Within r²SCAN-D4/SMD//B3LYP-D4, the aq. reaction producing CH4 + Si(OH)4 from Si(OH)3(CH3) + H2O (undissociated species, c = 1 mol/L, pure H2O as implicit solvent only) (remark: checked against only a few measurements) is found to have a ΔG at 25 °C of -103.7 kJ mol⁻¹.
Within a collision-limit estimate on ωB97M-V//PBE0-D3(BJ) with Lindemann falloff, the gas-phase reaction Si3H8 → SiH3SiH + SiH4 (remark: not checked against measurements) is found to have a decadic logarithm of the maximum rate coefficient in s⁻¹ at 300 °C in 100 Pa of N2 of -2.4.
Al on Hf's site in HfZrO4 (Cmmm) was studied in DD-RSH-CAM (remark: this method missed its lab check on levels), where its full width at half maximum of the emission band at 300 K for electron capture at charge 0 equals 0.82 eV.
ReO3Me adsorbed on hydroxylated α-Al2O3(0001), with 15.3 bridging OH per nm² (adsorbed without dissociation, 0.73/nm²) was studied in r²SCAN+rVV10, where its min. d(Re–O), adsorbate Re to surface O equals 2.41 Å, its O-H(surf)···O hydrogen bond length (shortest, H···O) equals 1.86 Å, its largest change in d(Re–O) from the free to the adsorbed molecule equals 0.024 Å, its largest change in d(Re–C) from the free to the adsorbed molecule equals 0.017 Å and its largest change in d(C–H) from the free to the adsorbed molecule equals -0.001 Å.